Computed values

compound	space group	case	theory	remark	result
Ti at the coincidence interface of Cu(111) with Al-terminated wurtzite AlN(0001)	-	one solute atom per 0.72 nm², matched at 13:9 surface cells, rotated by 13.9°, AlN strained by -2.2% and -2.2%	DFT (r2SCAN)	not checked against measurements; an idealized interface, with no sites tried inside the AlN	segregation energy from a substitutional site in bulk Cu (negative if bound) (most stable site) -0.32 eV
amorphous SiO2 with a surface OH density of 4.1 nm⁻²	-	band of the symmetric C-H stretch of CH3 bonded to O (the lower in wavenumber of 2 such; one mode per cell) at the reacting site after the step O-H* + O-Hf(OMe)3* → (O)2Hf(OMe)2* + MeOH (earlier: Hf(OMe)4 monomer binds at O-H and loses OMe as MeOH), supercell cross-section 1.5 nm²	DFT (PBEsol)	not checked against measurements; one small patch, and a learned potential made the glass; the product may have lower forms; rough, from few k-points	infrared intensity (per cell, summed over both in-plane directions) 92 km/mol
ZrHfO4	Pc	tungsten–aluminum defect pair (W_{Hf}–Al_{Zr}), polar orthorhombic phase, alternating Hf/Zr (001) layers, charge state +1	DFT (r2SCAN)	such values missed their lab check, which had only other elements	initial-state Hf 4f binding-energy shift from the perfect crystal (one atom 3.1 Å from the defect's centre) 0.29 eV; initial-state Zr 3d binding-energy shift from the perfect crystal (one atom 3.1 Å from the defect's centre) 0.34 eV; initial-state Hf 4f binding-energy shift from the perfect crystal (one atom 5.3 Å from the defect's centre) -0.01 eV
Zn-substituted wurtzite BeO (25% cation-site substitution)	-	0 GPa, one Be36Zn12O48 quasirandom supercell, lowest of the unconstrained ferroelectric switching paths found, 48 formula units	DFT (PBEsol)	not checked against measurements	switching barrier 53.9 meV per formula unit
gaseous CH2CHNCCH2	-	-	PBE0-D3(BJ)	-	dipole moment 1.12 D; HOMO energy -6.89 eV; calculated HOMO-LUMO gap 5.84 eV; zero-point energy 203.4 kJ/mol; standard entropy at 298 K 305 J/(mol K)
MFM capacitor at 0 V (ferroelectric: Pca21 HfO2 (111), both electrodes: Ag (111))	-	thickness 6 cation planes, fcc-Ag strained in plane to the ferroelectric, atomically sharp interfaces, monodomain, polarization with respect to the cubic fluorite phase	PBEsol on r2SCAN+rVV10 geometries	not checked against measurements; the electrode is strained by up to 7.0%; an electrode reconstructed	out-of-plane electric field in the film (negative if it opposes the polarization) -4.0 MV/cm
hexagonal La2O3	P-3m1	Zn on La's site, charge +1, spin 1, about Cs symmetry, nucleus: O with 5 La at 2.70 to 2.78 Å and 4 O at 2.95 to 3.11 Å, with the most spin, mean of 2 alike	r2SCAN on HSE06 geometries	a lower, rearranged state exists; in a test radical the isotropic part was over 25% off the all-electron value	isotropic ¹⁷O hyperfine coupling a -42.9 MHz; axial ¹⁷O hyperfine coupling b (A∥ = a + 2b) -56.8 MHz
Hf0.5Zr0.5O2 (polar orthorhombic Pca2₁) doped with K on 6.25% of the cation sublattice and charge-balanced by vacancies on 4.69% of O sites	-	no applied stress, one SQS realization with cell contents Hf15Zr15K2O61	hybrid DFT (HSE06)	not checked against measurements; a more distorted form of the stress-free polar phase is lower	Hill bulk modulus 187 GPa; Hill shear modulus 94 GPa
amorphous In-Zn-O with In:Zn = 1:5	-	O atom (bonded to 4 Zn; 2.84 Å from the defect) at an O vacancy holding one H (charge +1; as H on metal; the missing O was bonded to 2 In and 1 Zn; nearest metals Zn at 2.0 Å, In at 2.1 Å, In at 2.5 Å, Zn at 2.8 Å and Zn at 3.2 Å)	LAK on r2SCAN geometries	such values missed their lab check; a learned potential made the glass	quadrupole coupling C_Q of ¹⁷O -2.01 MHz
rearranged form of amorphous Si3N4 with NH2 and NH, then modified (added HF: 0.9 per nm²)	-	recoil ejection of SiF from the surface, kick along the outward normal to the group SiF as a whole, which has 3 Si-N bonds to the surface and whose Si lies 2.60 Å below the highest atom, 1.16 nm² cell at 0 K, one trajectory after a recoil of 17.08 eV, the departing fragment being the kicked atoms with any ligands that hung on them, less any that have broken away	r2SCAN molecular dynamics	a learned potential made the glass	rise of the departing fragment (at 6.48 fs) 0.53 Å; rise of the departing fragment (at 13.16 fs) 1.01 Å; rise of the departing fragment (at 21.65 fs) 1.51 Å; rise of the departing fragment (at 33.05 fs) 2.00 Å; rise of the departing fragment (at 49.48 fs) 2.52 Å; rise of the departing fragment (at 67.75 fs) 3.00 Å
monoclinic HfO2	P21/c	interstitial Ni, net spin 1 μB at charge +3 and 0 μB at charge +2	r2SCAN + one-dimensional multiphonon theory with HSE06 coupling	the host also self-traps holes; from an extrapolated curve; the repulsion is overstated; depends on where the coupling is taken; such values missed their lab check badly, and real capture can be far faster	direct multiphonon capture cross-section at 300 K (hole capture at charge +2) 7.6e-24 cm²
parallel bilayer of GaSe-type AlS on GaS in AbbA BccB stacking	-	anion positions in capital letters, lowest plane first, strained to remove the lattice mismatch	rev-vdW-DF2	not checked against measurements	calculated band gap 1.83 eV
β-Ga2O3	C2/m	magnesium–fluorine defect pair (Mg_{Ga}–F_{O}), charge +1, spin 1/2, on the O site with 3 Ga at a mean 1.91 Å and the Ga site with 6 O at a mean 2.00 Å, about C1 symmetry, nucleus: Ga with 6 O at 1.93 to 2.11 Å, 2.11 Å from the atom with the most spin	hybrid DFT (HSE06)	the isotropic part lacks core polarization	principal ⁶⁹Ga hyperfine value (smallest in size) -37.9 MHz; principal ⁶⁹Ga hyperfine value (middle in size) -38.6 MHz; principal ⁶⁹Ga hyperfine value (largest in size) -39.3 MHz
Si	-	carbon–tin defect pair (C_{i}–Sn_{Si}), charge -1, Cs symmetry, local vibrational mode: the highest of 4 found about its light atoms	HSE06 at r2SCAN's lattice	the defect has a further local mode, which wasn't calculated	harmonic wavenumber (64-site cell, one k-point) 1063 cm-1
the reaction CH3CH2I* → CH2CH2I* + H* on Rh(111) precovered with 1.9 (Cp) per nm²	-	1.57 nm² cell	harmonic transition-state theory on r2SCAN+rVV10//rev-vdW-DF2	the same calculation in rev-vdW-DF2 missed its lab check on clean surfaces' barriers; only an estimate, as no saddle converged; the slab's lower magnetic state isn't used; further bonds break past the saddle	log10 of the forward rate constant in s⁻¹ (200 °C) 6.3; log10 of the forward rate constant in s⁻¹ (300 °C) 7.4; log10 of the forward rate constant in s⁻¹ (400 °C) 8.1
bare Pnma-NiSi(010) (shortest cell edge along b)	-	Cl atom (bonded to Si of the surface) of reacted WCl5 (split into Cl4W (on Ni and Si) and Cl (on Si)), adsorbed at an areal density of 0.89/nm²	PBEsol ΔSCF on r2SCAN+rVV10 geometries	not checked against measurements; the thin slab distorts; the surface is metastable, as it has a lower form; other products may be lower	core-level Cl 2p3/2 binding-energy shift (relative to Cl bonded to H in gaseous HCl, after adding the adsorbate-free surface's work function) -4.07 eV
interstitial H in amorphous In-W oxide (In:W = 14:1)	-	charge +1, as a hydroxyl whose O is bonded to In at 2.14 Å, In at 2.27 Å, In at 2.31 Å, with the next O 1.64 Å from H	DFT (r2SCAN)	a learned potential made the glass; this method's wavenumbers just missed their lab check	harmonic O-H stretch wavenumber 3288 cm-1; O-H bond length 0.985 Å; Bader charge of H 0.63 e
P on Si's site with added H near the HfO2/SiO2/Si0.75Ge0.25(001) interface, with Si0.75Ge0.25 strained to Si	-	2.1 Å below interface 1 on the Si0.75Ge0.25 side, top SiO2/Si0.75Ge0.25(001) interface	DFT (r2SCAN)	one site in one model; includes a wider rearrangement of the stack; its depth differs with its charge; not checked against measurements	binding energy (positive if bound) relative to a free H atom (charge +1 before and after) 1.78 eV
(2×1) Ge(100) with I on every dimer atom, one each	-	etch step (*Ge)2(*GeI)GeI + Br(g) → (*Ge)2GeIBr + *GeI• (Br• breaking the Ge-Ge dimer bond), 1.28 nm^2 surface supercell	rev-vdW-DF2//r2SCAN+rVV10	not checked against measurements; the radical is already chemically bound; without the halogen atom's spin-orbit coupling	adsorption energy before reaction (negative if bound) -0.92 eV
interstitial H in amorphous In-Sn oxide (In:Sn = 5:1)	-	155-atom sample no. 3	DFT (r2SCAN)	a learned potential made the glass; not checked against measurements	mean energy over all O sites, relative to the most stable form found (charge +1) 0.99 eV; standard deviation of the energy over all O sites (charge +1) 0.42 eV
AlAs	-	arsenic-site oxygen, N↑ − N↓ equivalent to 1 μB at q = 0 and 0 μB at q = -1	DD-r2SCAN	such values missed their lab check	relaxation energy (charge 0, from the geometry of charge -1) 0.95 eV; relaxation energy (charge -1, from the geometry of charge 0) 0.69 eV
amorphous Ga-Zn-O with Ga:Zn = 5:1	-	O atom (neighbours Ga at 1.83 Å (which has 4 O), Ga at 1.84 Å (5 O), Zn at 2.03 Å (5 O)), 1 eV broadening applied, energies calibrated with the experimental ZnO peak, for defect-free quenched realization 4 after reorganising to a lower-energy structure	r2SCAN with half a core hole	such values missed their lab check; a learned potential made the glass	onset of the O K-edge absorption (where the cross-section reaches 0.25 Mb) 532.81 eV; centroid of the O K-edge absorption (over 528 to 548 eV) 539.12 eV; peak energy of the O K-edge absorption (1st of 3 peaks) 534.6 eV; peak energy of the O K-edge absorption (2nd of 3 peaks) 536.7 eV; peak energy of the O K-edge absorption (3rd of 3 peaks) 540.2 eV
GaInZnO4	R3m	zinc-site erbium, modeled as ordered, q = +1 defects at 1E20/cm³, no phonon scattering by electrons or holes	PBEsol (partly with r2SCAN force constants) + T-matrix and Boltzmann transport	the same calculation in r2SCAN missed its lab check on dopants that give free carriers; the defect's scattering is probably a little low; the real, disordered material conducts heat much less well	mean phonon-defect scattering rate from the force-constant change alone (0.5 THz) 0.037 ns⁻¹; mean phonon-defect scattering rate from the force-constant change alone (1 THz) 0.60 ns⁻¹; mean phonon-defect scattering rate from the force-constant change alone (1.5 THz) 4.5 ns⁻¹
Ho-doped tetragonal (P42/nmc) ZrO2 with Ho on 12.5% of cation sites and compensating vacancies on 3.12% of O sites	-	no applied stress, one SQS realization with cell contents Zr28Ho4O62	r2SCAN+rVV10	not checked against measurements	mean optical permittivity 4.97
Si-O scission of Si(C6H5)(OH)2-OSiH3 by HF2⁻ in water, modelling a low-k film or a silane-derived monolayer	-	3 additional explicit H₂O, etchant at 1 mol L⁻¹, associative reaction path	ωB97M-V/SMD//B3LYP-D4	this method missed its lab check	Gibbs energy barrier at 25 °C (largest rise from the reactants or any minimum reached first) 44.3 kJ/mol; log10 of the Eyring rate per bond in s⁻¹ (25 °C, 1 mol/L of etchant) 5.0; log10 of the second-order Eyring rate constant per bond in L mol⁻¹ s⁻¹ (25 °C, dilute limit) 5.0
a free-standing (101) film of 6 cation layers cut from tetragonal (P42/nmc) ZrO2	-	indexed on a 3.6 × 3.6 × 5.2 Å cell, with 2 H2O taken up on each face per 45 Å² cell	r2SCAN+rVV10	not checked against measurements	change from the bulk in the spacing between cation layers 1 and 2 (counted from the surface, mean of both faces) 2.7 %; change from the bulk in the spacing between cation layers 2 and 3 (counted from the surface, mean of both faces) 0.8 %; change from the bulk in the spacing between cation layers 3 and 4 (counted from the surface, mean of both faces) 0.6 %
h-BN	-	magnesium–magnesium defect pair (Mg_{B}–Mg_{B}), at the measured lattice, charge 0, atom: Mg with 4 N at 1.98 to 2.24 Å, part of the defect	HSE06 ΔSCF on r2SCAN geometries	such values missed their lab check, which had only other elements; the frozen core may make Mg's shifts 10 to 20% too large	core-level Mg 2p binding-energy shift (relative to Mg on B's site at charge -1) 2.75 eV
bulk BP (F-43m) in which Si substitutes for 6.25% of the P (N_Si = 2.7×10²¹ cm⁻³)	-	neutral dopants on a regular lattice, r2SCAN cell of the dopant-free crystal, SOC off	LAK on r2SCAN geometries	the same calculation in HSE06 missed its lab check	optical effective mass (undoped host with as many holes in rigid bands) 0.449 m_e; unscreened plasma energy (undoped host with as many holes in rigid bands) 2.87 eV
the gas-phase dissociative electron attachment e⁻ + Y(NH2)(NEtMe)2 → Y(NEtMe)2 + NH2⁻	-	-	r2SCAN-D4//ωB97X-D3(BJ)	not checked against measurements	thermochemical threshold energy at 0 K 3.44 eV
(100)-oriented orthorhombic Hf0.5Zr0.5O2 on amorphous SiO2	-	Si atom (bonded to 4 O at 1.56 to 1.87 Å; 1.6 Å from the defect's centre; 4.6 Å into the amorphous SiO2 from the interface) at an O vacancy (charge +2; 5.7 Å into the amorphous SiO2 from the interface) in a stack	r2SCAN ΔSCF on HSE06 geometries	atoms' shifts narrowly missed their lab check; one small model of the interface; the alloy is an ordered stand-in; includes a wider rearrangement of the stack; the frozen core made Si's shifts 12% too large in test molecules	core-level Si 2p binding-energy shift (relative to the same atom without the defect) 1.87 eV
CoCp2 adsorbed on Co/Si-terminated CoSi(100) precovered with 10.2 H per nm²	-	1.56 nm² cell	rev-vdW-DF2	this method missed its lab check on clean surfaces; includes a transfer of charge that depends on the cell, and is probably overstated; it binds differently on the clean surface	change in adsorption energy from the clean surface (positive if weaker) 0.18 eV
the reaction HCHO* → HCO* + H* on N-terminated ε-TaN(10-11)	-	-	r2SCAN+rVV10//rev-vdW-DF2	the same calculation in rev-vdW-DF2 missed its lab check	activation barrier from the adsorbed reactant 0.68 eV; energy of the transition state relative to the gas-phase reactant -2.87 eV